Relaxed structures from a DFT study of Co(iPr-amd)2 adsorbed on Co/Si-terminated CoSi(100) precovered with 14.1 Si per nm²

They can include metastable forms and reference structures, such as a clean host or a free molecule. Learned potentials proposed many of the starting structures, and made any amorphous part.

A slab (C16Co65H34N4Si86, net moment 1.2 μB), relaxed in rev-vdW-DF2 with the first 64 atoms held:
205
Lattice="12.4992 0 0 0 12.4992 0 0 0 30" pbc="T T F"
Co 0 2.219 6
Co 6.25 2.219 6
Co 3.125 5.344 6
Co 9.374 5.344 6
Co 0 8.469 6
Co 6.25 8.469 6
Co 3.125 11.594 6
Co 9.374 11.594 6
Si 0.983 0 6.055
Si 7.232 0 6.055
Si 4.107 3.125 6.055
Si 10.357 3.125 6.055
Si 0.983 6.25 6.055
Si 7.232 6.25 6.055
Si 4.107 9.374 6.055
Si 10.357 9.374 6.055
Si 4.687 0.58 6.874
Si 10.937 0.58 6.874
Co 2.468 1.562 6.929
Co 8.718 1.562 6.929
Si 1.562 3.704 6.874
Si 7.812 3.704 6.874
Co 5.593 4.687 6.929
Co 11.842 4.687 6.929
Si 4.687 6.829 6.874
Si 10.937 6.829 6.874
Co 2.468 7.812 6.929
Co 8.718 7.812 6.929
Si 1.562 9.954 6.874
Si 7.812 9.954 6.874
Co 5.593 10.937 6.929
Co 11.842 10.937 6.929
Co 4.687 2.468 8.21
Co 10.937 2.468 8.21
Co 1.562 5.593 8.21
Co 7.812 5.593 8.21
Co 4.687 8.718 8.21
Co 10.937 8.718 8.21
Co 1.562 11.842 8.21
Co 7.812 11.842 8.21
Si 0.58 1.562 8.264
Si 6.829 1.562 8.264
Si 3.704 4.687 8.264
Si 9.954 4.687 8.264
Si 0.58 7.812 8.264
Si 6.829 7.812 8.264
Si 3.704 10.937 8.264
Si 9.954 10.937 8.264
Co 5.344 0 9.139
Co 11.594 0 9.139
Si 3.125 0.983 9.084
Si 9.374 0.983 9.084
Co 2.219 3.125 9.139
Co 8.469 3.125 9.139
Si 0 4.107 9.084
Si 6.25 4.107 9.084
Co 5.344 6.25 9.139
Co 11.594 6.25 9.139
Si 3.125 7.232 9.084
Si 9.374 7.232 9.084
Co 2.219 9.374 9.139
Co 8.469 9.374 9.139
Si 0 10.357 9.084
Si 6.25 10.357 9.084
Co 0.017 2.213 10.425
Co 6.253 2.214 10.421
Co 3.107 5.333 10.428
Co 9.389 5.347 10.442
Co 0.019 8.465 10.425
Co 6.249 8.463 10.425
Co 3.107 11.58 10.431
Co 9.39 11.596 10.442
Si 4.105 3.117 10.463
Si 10.372 3.149 10.481
Si 0.961 6.238 10.505
Si 7.252 6.249 10.486
Si 4.104 9.365 10.471
Si 10.372 9.4 10.481
Si 0.961 12.485 10.505
Si 7.254 12.498 10.484
Si 4.69 0.569 11.265
Si 10.947 0.569 11.313
Co 2.461 1.55 11.339
Co 8.728 1.581 11.322
Si 1.551 3.686 11.302
Si 7.832 3.748 11.267
Co 5.602 4.697 11.321
Si 4.687 6.822 11.27
Si 10.947 6.82 11.312
Co 2.462 7.799 11.341
Co 8.724 7.831 11.322
Si 1.553 9.935 11.305
Si 7.831 9.997 11.268
Co 5.602 10.945 11.324
Co 11.837 4.699 11.409
Co 11.84 10.947 11.412
Co 4.704 2.395 12.616
Co 10.959 2.456 12.585
Si 3.682 4.674 12.629
Co 4.702 8.644 12.638
Co 10.958 8.706 12.581
Si 3.685 10.92 12.639
Si 6.838 1.564 12.674
Co 1.519 5.513 12.704
Co 7.854 5.644 12.732
Si 6.835 7.814 12.68
Co 1.522 11.762 12.705
Co 7.859 11.891 12.728
Si 0.579 1.602 12.759
Si 0.579 7.855 12.761
Si 10.004 4.694 12.875
Si 10.009 10.942 12.88
Si 3.073 0.822 13.424
Si 6.293 3.983 13.4
Si 3.065 7.08 13.438
Si 6.296 10.237 13.407
Si 9.389 1.015 13.491
Co 8.401 3.131 13.473
Si 9.39 7.265 13.487
Co 8.404 9.381 13.474
Co 2.331 3.051 13.583
Co 2.323 9.305 13.597
Si 12.476 3.929 13.657
Co 5.311 6.179 13.688
Co 11.57 6.3 13.748
Si 12.485 10.173 13.662
Co 5.32 12.441 13.678
Co 11.572 0.047 13.751
Si 1.102 6.201 14.917
Si 1.107 12.427 14.918
Si 7.211 0.117 14.984
Si 4.746 1.752 14.988
Si 4.31 4.191 14.958
Si 7.202 6.363 14.993
Si 4.748 7.971 15.028
Si 4.319 10.412 14.963
Si 8.48 4.405 15.318
Si 8.486 10.657 15.32
Si 10.84 1.305 15.62
Si 8.528 2.012 15.645
Si 1.789 3.975 15.642
Si 10.838 7.552 15.63
Si 8.529 8.262 15.633
Si 2.459 1.704 15.725
Si 10.686 5.226 15.703
Si 1.805 10.214 15.696
Si 10.692 11.478 15.72
Si 2.464 7.947 15.78
Si 12.028 9.598 16.05
Si 12.019 3.351 16.053
H 5.197 12.053 17.043
H 4.772 5.903 17.256
H 0.674 0.14 17.701
H 0.274 6.381 17.691
H 3.875 0.068 18.1
H 6.313 6.042 18.137
C 4.959 12.387 18.064
H 5.478 0.842 18.247
C 5.257 5.749 18.232
H 1.86 5.966 18.368
H 7.309 9.229 18.355
H 5.227 4.67 18.456
C 0.799 6.114 18.619
C 0.514 0.322 18.774
N 4.684 10.074 18.866
H 6.471 11.147 18.899
H 11.961 0.096 18.997
H 0.673 1.397 18.96
H 0.386 5.158 18.976
N 4.337 7.948 18.987
C 5.29 8.887 19.004
Co 2.951 9.266 18.971
H 7.059 7.649 19.114
C 5.394 11.33 19.073
N 1.235 8.461 19.238
C 6.773 8.703 19.161
N 1.587 10.589 19.209
H 3.493 6.128 19.342
C 4.513 6.536 19.317
H 11.058 9.253 19.288
H 2.499 12.402 19.381
C 0.663 9.651 19.454
C 1.503 11.995 19.605
C 0.611 7.213 19.66
H 12.021 7.385 19.747
H 11.44 10.892 19.849
C 11.743 9.845 19.915
H 7.122 9.117 20.122
C 5.235 11.812 20.521
H 5.805 0.24 20.686
C 5.104 6.311 20.717
H 6.168 6.58 20.77
H 4.179 12.009 20.752
H 5.014 5.249 20.995
H 2.208 6.628 21.025
C 1.123 6.8 21.047
H 11.617 9.509 20.958
C 1.283 12.172 21.113
H 5.597 11.051 21.229
H 1.425 0.728 21.394
H 0.631 5.875 21.382
H 0.268 11.88 21.419
H 4.563 6.91 21.465
H 2.001 11.563 21.683
H 0.924 7.59 21.787

A slab (C16Co65H34N4Si86), relaxed in rev-vdW-DF2 with the first 64 atoms held:
205
Lattice="12.4992 0 0 0 12.4992 0 0 0 30" pbc="T T F"
Co 0 2.219 6
Co 6.25 2.219 6
Co 3.125 5.344 6
Co 9.374 5.344 6
Co 0 8.469 6
Co 6.25 8.469 6
Co 3.125 11.594 6
Co 9.374 11.594 6
Si 0.983 0 6.055
Si 7.232 0 6.055
Si 4.107 3.125 6.055
Si 10.357 3.125 6.055
Si 0.983 6.25 6.055
Si 7.232 6.25 6.055
Si 4.107 9.374 6.055
Si 10.357 9.374 6.055
Si 4.687 0.58 6.874
Si 10.937 0.58 6.874
Co 2.468 1.562 6.929
Co 8.718 1.562 6.929
Si 1.562 3.704 6.874
Si 7.812 3.704 6.874
Co 5.593 4.687 6.929
Co 11.842 4.687 6.929
Si 4.687 6.829 6.874
Si 10.937 6.829 6.874
Co 2.468 7.812 6.929
Co 8.718 7.812 6.929
Si 1.562 9.954 6.874
Si 7.812 9.954 6.874
Co 5.593 10.937 6.929
Co 11.842 10.937 6.929
Co 4.687 2.468 8.21
Co 10.937 2.468 8.21
Co 1.562 5.593 8.21
Co 7.812 5.593 8.21
Co 4.687 8.718 8.21
Co 10.937 8.718 8.21
Co 1.562 11.842 8.21
Co 7.812 11.842 8.21
Si 0.58 1.562 8.264
Si 6.829 1.562 8.264
Si 3.704 4.687 8.264
Si 9.954 4.687 8.264
Si 0.58 7.812 8.264
Si 6.829 7.812 8.264
Si 3.704 10.937 8.264
Si 9.954 10.937 8.264
Co 5.344 0 9.139
Co 11.594 0 9.139
Si 3.125 0.983 9.084
Si 9.374 0.983 9.084
Co 2.219 3.125 9.139
Co 8.469 3.125 9.139
Si 0 4.107 9.084
Si 6.25 4.107 9.084
Co 5.344 6.25 9.139
Co 11.594 6.25 9.139
Si 3.125 7.232 9.084
Si 9.374 7.232 9.084
Co 2.219 9.374 9.139
Co 8.469 9.374 9.139
Si 0 10.357 9.084
Si 6.25 10.357 9.084
Co 0.011 2.209 10.426
Co 6.244 2.21 10.426
Co 3.12 5.332 10.428
Co 9.384 5.342 10.437
Co 0.019 8.465 10.425
Co 6.258 8.463 10.421
Co 3.108 11.588 10.431
Co 9.39 11.594 10.444
Si 4.103 3.117 10.474
Si 10.367 3.141 10.481
Si 0.973 6.248 10.482
Si 7.252 6.246 10.487
Si 4.109 9.369 10.463
Si 10.372 9.398 10.488
Si 0.96 12.489 10.509
Si 7.252 12.497 10.489
Si 4.686 0.575 11.274
Si 10.944 0.573 11.319
Co 8.73 1.577 11.326
Si 1.548 3.692 11.294
Si 7.822 3.741 11.27
Co 5.602 4.692 11.329
Si 4.699 6.818 11.266
Si 10.945 6.82 11.3
Co 2.47 7.809 11.329
Co 8.734 7.823 11.326
Si 1.556 9.939 11.299
Si 7.834 9.995 11.269
Co 5.601 10.946 11.322
Co 2.451 1.56 11.356
Co 11.839 4.704 11.375
Co 11.836 10.946 11.418
Co 4.682 2.395 12.65
Co 10.959 2.471 12.612
Co 1.548 5.547 12.648
Co 4.711 8.648 12.613
Co 10.967 8.686 12.596
Si 3.687 10.922 12.639
Si 6.829 1.565 12.682
Si 3.691 4.665 12.664
Co 7.861 5.634 12.729
Si 6.844 7.81 12.68
Co 1.523 11.763 12.704
Co 7.852 11.886 12.733
Si 0.567 1.597 12.766
Si 9.997 4.68 12.843
Si 0.59 7.838 12.753
Si 10.004 10.946 12.888
Si 3.065 0.836 13.448
Si 6.281 3.986 13.426
Si 3.093 7.074 13.413
Si 6.294 10.229 13.403
Si 9.384 1.016 13.5
Co 8.395 3.128 13.469
Si 9.396 7.245 13.494
Co 8.409 9.371 13.471
Co 2.252 3.07 13.612
Si 12.478 3.99 13.555
Co 2.33 9.291 13.578
Si 12.489 10.177 13.632
Co 11.569 0.065 13.747
Co 5.336 6.203 13.669
Co 11.6 6.237 13.741
Co 5.312 12.429 13.68
Si 1.142 6.13 14.898
Si 1.096 12.441 14.927
Si 7.194 0.105 14.996
Si 4.777 1.722 15.039
Si 4.303 4.188 15.014
Si 7.212 6.343 14.996
Si 4.757 7.999 14.999
Si 4.314 10.447 14.977
Si 8.511 4.392 15.318
Si 8.482 10.645 15.309
Si 10.848 1.317 15.647
Si 8.521 2.002 15.639
Si 10.842 7.47 15.616
Si 8.54 8.24 15.634
Si 1.764 10.203 15.634
Si 2.464 1.71 15.736
Si 1.486 3.866 15.676
Si 10.757 5.118 15.709
Si 2.462 7.942 15.714
Si 10.677 11.485 15.696
Si 11.983 9.572 15.978
Si 11.906 3.257 16.675
H 0.869 6.583 17.593
H 0.456 12.381 17.709
H 8.441 0.093 17.841
H 8.781 5.957 17.797
H 1.604 11.276 18.504
H 2.663 0.876 18.578
H 11.911 6.626 18.596
C 0.508 6.686 18.626
H 10.861 12.356 18.614
H 3.517 4.222 18.696
C 0.939 12.138 18.667
H 8.882 11.142 18.768
C 8.761 12.235 18.831
N 10.276 1.778 18.943
H 7.435 2.126 18.885
Co 11.781 3.009 18.881
H 7.575 5.325 18.94
C 8.522 5.879 18.863
N 1.029 2.092 19.042
N 0.791 4.261 19.048
H 0.79 7.689 18.983
N 10.084 3.924 19.096
C 10.106 0.357 19.238
C 1.741 0.821 19.193
H 3.695 2.518 19.162
C 1.666 3.256 19.18
H 8.351 6.898 19.244
C 9.436 2.765 19.266
C 3.146 3.442 19.379
H 2.219 5.726 19.434
H 0.165 11.83 19.382
C 1.122 5.607 19.508
H 10.543 5.865 19.487
C 9.669 5.219 19.639
H 7.958 12.436 19.553
C 8.005 2.601 19.698
H 7.54 3.565 19.917
H 3.385 3.752 20.409
H 7.925 1.962 20.588
C 10.425 0.061 20.709
C 2.144 0.564 20.652
H 2.684 12.107 20.735
H 10.457 11.475 20.892
H 11.397 0.491 20.99
H 2.791 1.357 21.05
C 0.742 5.79 20.985
H 12.155 5.701 21.12
C 9.409 5.193 21.155
H 1.246 0.508 21.286
H 1.053 6.782 21.346
H 9.658 0.494 21.372
H 8.462 4.698 21.411
H 9.362 6.221 21.546
H 1.225 5.026 21.612
H 10.22 4.664 21.678

A slab (C16Co65H34N4Si86, net moment 1.3 μB), relaxed in rev-vdW-DF2 with the first 64 atoms held:
205
Lattice="12.4992 0 0 0 12.4992 0 0 0 30" pbc="T T F"
Co 0 2.219 6
Co 6.25 2.219 6
Co 3.125 5.344 6
Co 9.374 5.344 6
Co 0 8.469 6
Co 6.25 8.469 6
Co 3.125 11.594 6
Co 9.374 11.594 6
Si 0.983 0 6.055
Si 7.232 0 6.055
Si 4.107 3.125 6.055
Si 10.357 3.125 6.055
Si 0.983 6.25 6.055
Si 7.232 6.25 6.055
Si 4.107 9.374 6.055
Si 10.357 9.374 6.055
Si 4.687 0.58 6.874
Si 10.937 0.58 6.874
Co 2.468 1.562 6.929
Co 8.718 1.562 6.929
Si 1.562 3.704 6.874
Si 7.812 3.704 6.874
Co 5.593 4.687 6.929
Co 11.842 4.687 6.929
Si 4.687 6.829 6.874
Si 10.937 6.829 6.874
Co 2.468 7.812 6.929
Co 8.718 7.812 6.929
Si 1.562 9.954 6.874
Si 7.812 9.954 6.874
Co 5.593 10.937 6.929
Co 11.842 10.937 6.929
Co 4.687 2.468 8.21
Co 10.937 2.468 8.21
Co 1.562 5.593 8.21
Co 7.812 5.593 8.21
Co 4.687 8.718 8.21
Co 10.937 8.718 8.21
Co 1.562 11.842 8.21
Co 7.812 11.842 8.21
Si 0.58 1.562 8.264
Si 6.829 1.562 8.264
Si 3.704 4.687 8.264
Si 9.954 4.687 8.264
Si 0.58 7.812 8.264
Si 6.829 7.812 8.264
Si 3.704 10.937 8.264
Si 9.954 10.937 8.264
Co 5.344 0 9.139
Co 11.594 0 9.139
Si 3.125 0.983 9.084
Si 9.374 0.983 9.084
Co 2.219 3.125 9.139
Co 8.469 3.125 9.139
Si 0 4.107 9.084
Si 6.25 4.107 9.084
Co 5.344 6.25 9.139
Co 11.594 6.25 9.139
Si 3.125 7.232 9.084
Si 9.374 7.232 9.084
Co 2.219 9.374 9.139
Co 8.469 9.374 9.139
Si 0 10.357 9.084
Si 6.25 10.357 9.084
Co 0.018 2.214 10.424
Co 6.252 2.213 10.423
Co 3.106 5.331 10.432
Co 9.39 5.348 10.441
Co 0.018 8.464 10.425
Co 6.252 8.464 10.421
Co 3.106 11.58 10.43
Co 9.388 11.596 10.443
Si 7.252 -0.001 10.486
Si 4.104 3.116 10.469
Si 10.372 3.151 10.479
Si 0.961 6.236 10.507
Si 7.253 6.25 10.483
Si 4.105 9.365 10.465
Si 10.372 9.4 10.481
Si 0.961 12.485 10.507
Si 4.689 0.569 11.267
Si 10.946 0.571 11.311
Co 2.463 1.547 11.341
Co 8.727 1.582 11.322
Si 1.552 3.686 11.304
Si 7.83 3.747 11.266
Co 5.601 4.696 11.325
Si 4.689 6.818 11.267
Si 10.947 6.821 11.312
Co 2.46 7.799 11.343
Co 8.728 7.832 11.322
Si 1.551 9.935 11.304
Si 7.832 9.998 11.269
Co 5.602 10.946 11.322
Co 11.839 4.699 11.408
Co 11.838 10.948 11.409
Co 4.705 2.389 12.628
Co 10.957 2.46 12.582
Si 3.686 4.669 12.642
Co 4.703 8.643 12.619
Co 10.958 8.708 12.585
Si 3.681 10.92 12.63
Si 6.838 1.565 12.68
Co 1.518 5.51 12.711
Co 7.858 5.643 12.719
Si 6.838 7.815 12.674
Co 1.518 11.761 12.711
Co 7.852 11.894 12.736
Si 0.577 1.603 12.755
Si 0.577 7.853 12.761
Si 10.005 4.696 12.872
Si 10.004 10.944 12.875
Si 3.071 0.823 13.437
Si 6.296 3.986 13.408
Si 3.067 7.069 13.431
Si 6.293 10.234 13.403
Si 9.389 1.017 13.487
Co 8.406 3.134 13.47
Si 9.39 7.266 13.493
Co 8.402 9.382 13.476
Co 2.323 3.045 13.576
Co 2.33 9.297 13.592
Co 11.569 0.051 13.739
Si 12.467 3.925 13.666
Co 5.32 6.191 13.684
Co 11.57 6.297 13.748
Si 12.473 10.178 13.663
Co 5.312 12.431 13.69
Si 1.091 6.194 14.931
Si 1.087 12.447 14.928
Si 7.201 0.117 15
Si 4.76 1.745 15.019
Si 4.327 4.194 14.981
Si 7.224 6.359 14.971
Si 4.742 7.999 14.993
Si 4.305 10.44 14.955
Si 8.488 4.396 15.326
Si 8.488 10.66 15.317
Si 10.847 1.311 15.616
Si 8.528 2.012 15.635
Si 1.78 3.963 15.616
Si 10.842 7.551 15.634
Si 8.528 8.26 15.649
Si 2.466 1.702 15.74
Si 10.701 5.223 15.705
Si 2.459 7.95 15.749
Si 1.789 10.223 15.652
Si 10.697 11.486 15.712
Si 12.024 3.347 16.098
Si 12.019 9.603 16.066
H 4.976 12.286 17.181
H 5.43 5.626 17.265
H 5.956 7.256 17.793
H 2.641 5.614 17.991
H 8.248 12.49 18.01
C 5.703 6.24 18.137
H 4.892 10.757 18.095
H 7.783 5.779 18.242
C 5.043 11.843 18.187
H 9.376 4.529 18.553
H 6.057 12.023 18.565
H 9.667 0.789 18.718
H 1.445 1.067 18.706
H 1.208 4.81 18.673
H 2.998 12.224 18.663
H 4.819 6.318 18.784
C 2.099 5.405 18.926
C 6.888 5.635 18.882
C 8.765 0.205 18.957
H 9.806 2.861 18.987
N 6.707 4.203 19.089
C 3.988 12.451 19.106
N 4.137 1.398 19.18
H 1.022 2.721 19.188
Co 5.418 2.803 19.228
C 7.72 3.343 19.24
N 7.189 2.115 19.348
C 3.121 2.254 19.33
C 9.174 3.713 19.263
H 1.756 6.365 19.345
C 1.672 1.87 19.423
N 3.644 3.489 19.363
H 9.093 11.747 19.395
C 7.837 0.94 19.931
C 3.008 4.68 19.925
H 7.266 7.445 20.031
H 3.849 5.357 20.147
H 7.005 0.255 20.159
C 7.125 6.367 20.208
H 9.477 4.066 20.262
H 1.422 1.499 20.43
H 3.908 10.733 20.445
C 4.036 11.825 20.506
H 8.016 5.986 20.728
H 6.258 6.233 20.873
H 5.004 12.036 20.986
H 9.452 1.817 21.138
H 1.366 3.872 21.149
H 3.244 12.232 21.151
C 8.528 1.235 21.269
C 2.306 4.428 21.267
H 2.063 5.39 21.743
H 8.8 0.29 21.764
H 7.856 1.794 21.937
H 2.963 3.865 21.946

A slab (C16Co65H34N4Si86), relaxed in rev-vdW-DF2 with the first 64 atoms held:
205
Lattice="12.4992 0 0 0 12.4992 0 0 0 30" pbc="T T F"
Co 0 2.219 6
Co 6.25 2.219 6
Co 3.125 5.344 6
Co 9.374 5.344 6
Co 0 8.469 6
Co 6.25 8.469 6
Co 3.125 11.594 6
Co 9.374 11.594 6
Si 0.983 0 6.055
Si 7.232 0 6.055
Si 4.107 3.125 6.055
Si 10.357 3.125 6.055
Si 0.983 6.25 6.055
Si 7.232 6.25 6.055
Si 4.107 9.374 6.055
Si 10.357 9.374 6.055
Si 4.687 0.58 6.874
Si 10.937 0.58 6.874
Co 2.468 1.562 6.929
Co 8.718 1.562 6.929
Si 1.562 3.704 6.874
Si 7.812 3.704 6.874
Co 5.593 4.687 6.929
Co 11.842 4.687 6.929
Si 4.687 6.829 6.874
Si 10.937 6.829 6.874
Co 2.468 7.812 6.929
Co 8.718 7.812 6.929
Si 1.562 9.954 6.874
Si 7.812 9.954 6.874
Co 5.593 10.937 6.929
Co 11.842 10.937 6.929
Co 4.687 2.468 8.21
Co 10.937 2.468 8.21
Co 1.562 5.593 8.21
Co 7.812 5.593 8.21
Co 4.687 8.718 8.21
Co 10.937 8.718 8.21
Co 1.562 11.842 8.21
Co 7.812 11.842 8.21
Si 0.58 1.562 8.264
Si 6.829 1.562 8.264
Si 3.704 4.687 8.264
Si 9.954 4.687 8.264
Si 0.58 7.812 8.264
Si 6.829 7.812 8.264
Si 3.704 10.937 8.264
Si 9.954 10.937 8.264
Co 5.344 0 9.139
Co 11.594 0 9.139
Si 3.125 0.983 9.084
Si 9.374 0.983 9.084
Co 2.219 3.125 9.139
Co 8.469 3.125 9.139
Si 0 4.107 9.084
Si 6.25 4.107 9.084
Co 5.344 6.25 9.139
Co 11.594 6.25 9.139
Si 3.125 7.232 9.084
Si 9.374 7.232 9.084
Co 2.219 9.374 9.139
Co 8.469 9.374 9.139
Si 0 10.357 9.084
Si 6.25 10.357 9.084
Co 0.007 2.208 10.427
Co 6.243 2.21 10.432
Co 3.123 5.33 10.427
Co 9.385 5.341 10.442
Co 0.023 8.469 10.417
Co 6.257 8.462 10.422
Co 3.108 11.589 10.431
Co 9.389 11.599 10.438
Si 4.101 3.114 10.479
Si 10.363 3.143 10.492
Si 0.976 6.247 10.476
Si 7.252 6.242 10.489
Si 4.11 9.368 10.467
Si 10.372 9.403 10.473
Si 0.96 12.491 10.51
Si 7.249 12.498 10.489
Si 4.686 0.574 11.28
Si 10.942 0.576 11.316
Co 8.725 1.583 11.334
Si 1.544 3.684 11.3
Si 7.827 3.742 11.281
Co 5.602 4.687 11.327
Si 4.701 6.82 11.27
Si 10.951 6.823 11.294
Co 2.477 7.808 11.323
Co 8.733 7.815 11.323
Si 1.558 9.942 11.297
Si 7.836 9.986 11.267
Co 5.6 10.943 11.326
Co 2.449 1.556 11.36
Co 11.842 4.697 11.363
Co 11.838 10.955 11.402
Co 10.952 2.464 12.629
Co 1.554 5.543 12.632
Co 4.715 8.658 12.628
Co 10.966 8.717 12.562
Si 3.682 10.922 12.642
Si 6.825 1.567 12.692
Co 4.676 2.396 12.666
Si 3.684 4.66 12.669
Co 7.862 5.63 12.735
Si 6.851 7.806 12.684
Si 0.591 7.857 12.726
Co 1.518 11.76 12.71
Co 7.852 11.872 12.714
Si 0.561 1.599 12.773
Si 10.012 4.684 12.895
Si 10.002 10.937 12.871
Si 6.281 3.987 13.427
Si 3.089 7.069 13.408
Si 6.31 10.219 13.405
Si 3.058 0.83 13.457
Si 9.37 0.998 13.493
Co 8.403 3.136 13.508
Si 9.444 7.224 13.476
Co 8.427 9.353 13.467
Co 2.241 3.061 13.631
Si 12.458 4.018 13.56
Co 5.33 6.2 13.629
Co 11.635 6.273 13.614
Co 2.321 9.288 13.579
Si 12.483 10.168 13.633
Co 11.566 0.035 13.745
Co 5.315 12.417 13.676
Si 1.058 6.115 14.887
Si 1.091 12.419 14.94
Si 7.204 0.044 14.979
Si 4.34 4.15 15.001
Si 7.165 6.353 15.002
Si 4.761 7.934 15.026
Si 4.308 10.377 14.956
Si 4.78 1.68 15.065
Si 8.495 10.584 15.34
Si 8.436 4.385 15.372
Si 10.819 1.252 15.593
Si 8.491 1.95 15.627
Si 10.899 7.276 15.566
Si 8.595 8.189 15.604
Si 2.45 1.708 15.741
Si 1.398 3.854 15.653
Si 2.435 7.902 15.69
Si 1.743 10.168 15.656
Si 10.697 11.417 15.698
Si 11.964 9.47 15.956
Si 11.767 3.268 16.513
Si 10.364 5.161 16.576
H 6.673 2.948 17.726
H 1.079 5.505 17.797
H 6.999 6.686 17.891
H 0.872 0.999 18.066
H 7.351 4.494 18.233
H 0.266 7.873 18.246
N 11.608 3.071 18.443
H 11.127 0.346 18.483
H 2.309 6.601 18.46
C 6.999 3.524 18.603
H 7.341 8.259 18.63
H 1.099 3.482 18.742
C 1.363 6.088 18.685
C 10.443 2.348 18.842
Co 10.444 4.795 18.82
C 7.032 7.226 18.849
H 9.408 0.469 18.882
N 9.453 3.19 18.936
H 11.025 9.113 18.855
C 0.287 7.1 19.047
C 10.402 0.878 19.109
C 0.946 1.389 19.093
H 7.992 1.708 19.147
N 11.476 6.456 19.133
H 9.269 8.977 19.087
C 0.371 2.806 19.211
H 6.122 3.69 19.247
H 2.016 1.423 19.347
N 9.321 6.285 19.317
C 10.347 7.139 19.347
H 6.009 7.255 19.258
C 8.104 2.782 19.366
H 1.539 5.398 19.525
C 10.241 8.635 19.462
H 0.464 0.678 19.779
C 7.975 6.528 19.836
H 7.553 5.529 20.003
H 10.624 0.66 20.169
H 1.7 8.205 20.267
C 0.689 7.78 20.366
H 10.357 8.98 20.501
C 0.184 3.218 20.669
H 12.313 4.253 20.743
H 0.013 8.593 20.656
C 8.026 2.951 20.89
H 8.237 8.278 21.145
H 11.968 2.555 21.183
H 1.142 3.153 21.206
H 8.214 3.994 21.184
H 0.703 7.037 21.179
C 7.973 7.214 21.21
H 7.029 2.66 21.251
H 8.775 2.319 21.391
H 6.968 7.152 21.653
H 8.683 6.722 21.892

A slab (Co64Si86), relaxed in rev-vdW-DF2 with the first 64 atoms held:
150
Lattice="12.4992 0 0 0 12.4992 0 0 0 30" pbc="T T F"
Co 0 2.219 6
Co 6.25 2.219 6
Co 3.125 5.344 6
Co 9.374 5.344 6
Co 0 8.469 6
Co 6.25 8.469 6
Co 3.125 11.594 6
Co 9.374 11.594 6
Si 0.983 0 6.055
Si 7.232 0 6.055
Si 4.107 3.125 6.055
Si 10.357 3.125 6.055
Si 0.983 6.25 6.055
Si 7.232 6.25 6.055
Si 4.107 9.374 6.055
Si 10.357 9.374 6.055
Si 4.687 0.58 6.874
Si 10.937 0.58 6.874
Co 2.468 1.562 6.929
Co 8.718 1.562 6.929
Si 1.562 3.704 6.874
Si 7.812 3.704 6.874
Co 5.593 4.687 6.929
Co 11.842 4.687 6.929
Si 4.687 6.829 6.874
Si 10.937 6.829 6.874
Co 2.468 7.812 6.929
Co 8.718 7.812 6.929
Si 1.562 9.954 6.874
Si 7.812 9.954 6.874
Co 5.593 10.937 6.929
Co 11.842 10.937 6.929
Co 4.687 2.468 8.21
Co 10.937 2.468 8.21
Co 1.562 5.593 8.21
Co 7.812 5.593 8.21
Co 4.687 8.718 8.21
Co 10.937 8.718 8.21
Co 1.562 11.842 8.21
Co 7.812 11.842 8.21
Si 0.58 1.562 8.264
Si 6.829 1.562 8.264
Si 3.704 4.687 8.264
Si 9.954 4.687 8.264
Si 0.58 7.812 8.264
Si 6.829 7.812 8.264
Si 3.704 10.937 8.264
Si 9.954 10.937 8.264
Co 5.344 0 9.139
Co 11.594 0 9.139
Si 3.125 0.983 9.084
Si 9.374 0.983 9.084
Co 2.219 3.125 9.139
Co 8.469 3.125 9.139
Si 0 4.107 9.084
Si 6.25 4.107 9.084
Co 5.344 6.25 9.139
Co 11.594 6.25 9.139
Si 3.125 7.232 9.084
Si 9.374 7.232 9.084
Co 2.219 9.374 9.139
Co 8.469 9.374 9.139
Si 0 10.357 9.084
Si 6.25 10.357 9.084
Co 0.018 2.215 10.425
Co 6.253 2.214 10.42
Co 3.107 5.332 10.431
Co 9.389 5.346 10.442
Co 0.018 8.464 10.425
Co 6.252 8.464 10.421
Co 3.108 11.581 10.431
Co 9.388 11.596 10.442
Si 7.252 -0.001 10.485
Si 4.105 3.116 10.465
Si 10.371 3.15 10.481
Si 0.961 6.237 10.506
Si 7.252 6.249 10.486
Si 4.105 9.366 10.467
Si 10.371 9.399 10.481
Si 0.961 12.486 10.506
Si 4.689 0.568 11.266
Si 10.945 0.571 11.313
Co 2.461 1.551 11.341
Co 8.725 1.581 11.322
Si 1.554 3.687 11.303
Si 7.83 3.748 11.267
Co 5.6 4.696 11.323
Si 4.689 6.818 11.266
Si 10.945 6.821 11.312
Co 2.461 7.8 11.341
Co 8.726 7.83 11.321
Si 1.554 9.937 11.303
Si 7.83 9.997 11.268
Co 5.601 10.946 11.324
Co 11.838 4.699 11.409
Co 11.838 10.949 11.409
Co 4.703 2.388 12.616
Co 10.957 2.459 12.583
Si 3.688 4.67 12.641
Co 4.704 8.635 12.619
Co 10.959 8.708 12.583
Si 3.689 10.921 12.642
Si 6.837 1.564 12.68
Co 1.52 5.513 12.707
Co 7.849 5.645 12.731
Si 6.838 7.814 12.681
Co 1.521 11.762 12.707
Co 7.85 11.893 12.731
Si 0.578 1.605 12.758
Si 0.579 7.853 12.758
Si 10.001 4.698 12.874
Si 10.002 10.948 12.875
Si 3.066 0.824 13.432
Si 6.289 3.984 13.405
Si 3.066 7.073 13.432
Si 6.29 10.234 13.408
Si 9.384 1.018 13.491
Co 8.4 3.135 13.47
Si 9.387 7.266 13.49
Co 8.402 9.384 13.47
Co 2.333 3.051 13.587
Si 12.477 3.933 13.649
Co 2.333 9.3 13.586
Si 12.477 10.182 13.649
Co 11.567 0.054 13.745
Co 5.312 6.187 13.701
Co 11.569 6.301 13.741
Co 5.312 12.444 13.699
Si 1.088 6.197 14.926
Si 1.088 12.447 14.924
Si 7.204 0.112 15.003
Si 4.731 1.769 14.995
Si 4.311 4.217 14.988
Si 7.205 6.361 15.003
Si 4.733 8.011 14.998
Si 4.318 10.461 14.986
Si 8.489 4.407 15.316
Si 8.486 10.656 15.317
Si 10.836 1.308 15.625
Si 8.526 2.014 15.637
Si 1.785 3.974 15.644
Si 10.842 7.557 15.622
Si 8.53 8.262 15.636
Si 1.786 10.226 15.64
Si 2.453 1.705 15.749
Si 10.691 5.237 15.715
Si 2.453 7.956 15.747
Si 10.687 11.486 15.716
Si 12.016 3.356 16.031
Si 12.015 9.608 16.031
